| Crystal | System | Functional | Remark | Result |
|---|---|---|---|---|
| the gas-phase dissociative electron attachment e⁻ + CH3CF2 → CH3CF⁻ + F | parent molecule: 1,1-difluoroethyl radical | B2GP-PLYP-D3(BJ)//ωB97X-D3(BJ) | not checked against measurements | thermodynamic energy threshold E_thr at 0 K 4.41 eV |
| Mo grown pseudomorphically on Rh(100) | - | rev-vdW-DF2 | the same calculation in r2SCAN+rVV10 missed its lab check on wetting | wetting energy per atom for monolayer 1 (relative to unstrained bulk metal, negative if wetting is favorable) 0.24 eV; layer 2 addition energy per atom, relative to the equilibrium bulk metal 0.02 eV; γ(1 ML/substrate) − γ(bare substrate), with μ_metal = E_bulk 0.54 J m⁻²; first-layer binding energy per atom with respect to isolated gas-phase atoms (positive if bound) 6.52 eV; E_buried − E_overlayer per film atom, for the first monolayer under the top substrate layer -0.94 eV |
| clean Ir(111) | surface Ir atom (bonded to 9 Ir, and to N of the adsorbate; 0.1 Å above the adsorbate-free surface's top heavy atom; one of 2 alike) beside the adsorbed product of the step N2H4 → NH2* + NH2* (N2H4 dissociates at its N-N bond), 0.98 nm⁻² coverage | RPBE ΔSCF on r2SCAN+rVV10 geometries | the product may have lower forms | Ir 4f7/2 binding energy (referenced to the Fermi level, calibrated to one measured line) 60.77 eV; ΔBE(Ir 4f7/2) vs. the substrate peak -0.04 eV |
| an adlayer of CH3 on Ru(10-11) | 0.93 nm² cell | optB88-vdW//rev-vdW-DF2 | - | integral adsorption energy per adsorbate at 10.8 nm⁻² (negative if bound) -1.81 eV |
| diamond cubic silicon | Ti interstitial, charge +2, spin 1, about C3v symmetry, nucleus: Si with 4 Si at 2.35 to 2.36 Å, 4.51 Å from the atom with the most spin, mean of 6 alike | HSE06 | - | Voronoi atomic spin population ρ 0.004 electrons; Ns↑ − Ns↓ in the atom's PAW sphere 0.001 electrons |
| the gas-phase dissociative ionization e⁻ + ZrCl3(OAc) → ZrCl2(OAc)⁺ + Cl + 2 e⁻ | - | r2SCAN-D4//ωB97X-D3(BJ) | not checked against measurements | thermodynamic energy threshold E_thr at 0 K 11.44 eV |
| Al2O3(0001) (α phase, clean surface) | ordered monolayer of the carboxylic acid C19H38O2 (R-COOH → RCOO* + H*, R = octadecyl, H* on a surface anion), 2.56 molecules per square nanometre, with 1 in the computational cell | BEEF-vdW on rev-vdW-DF2 geometries | this kind of calculation missed its lab check; such changes were mostly too negative; a surface atom has sunk, which raises the work function, and another form may be as low | work function shift relative to the uncoated surface, from the vacuum potential step in the absence of band bending 0.88 eV |
| single Ni adatom on monolayer MoS2 under 1.5% of biaxial tension | - | HSE06+D3(BJ)//r2SCAN+rVV10 | the same calculation in r2SCAN+rVV10 missed its lab check on metal adatoms; D3's coefficients switch near this geometry | ΔE_ads from the free atom (negative = exothermic) -2.478 eV |